HSE06 ΔSCF on r²SCAN geometries run on a-InGaO (In:Ga = 1:1), Ga atom (neighbours O at 1.87, 1.90, 1.94 and 1.99 Å; H at 1.69 Å; nearest metal In at 3.10 Å; 1.69 Å from the defect) at interstitial H (charge -1; as H on metal; nearest metals Ga at 1.7 Å, In at 2.0 Å, In at 2.7 Å, Ga at 3.0 Å and In at 3.6 Å) (remark: not checked against measurements; a learned potential made the glass; usually not the lowest form at this charge; without the cell's charged background, about 0.2 eV higher per unit of positive charge) finished: core-electron binding energy shift ΔCEBE of Ga 2p from the Ga mean in the defect-free film = -0.60 eV